Simulation summary

| Crystal | Case | Method | Remark | Minimum segregation energy over all sites, relative to a substitutional site in bulk Mo (negative if bound) [eV] |
|---|---|---|---|---|
| Mn at the Σ9 (114)[1-10] symmetric tilt grain boundary in bcc Mo | one solute atom per 0.84 nm² | DFT-r2SCAN | this method missed its lab check | -0.61 |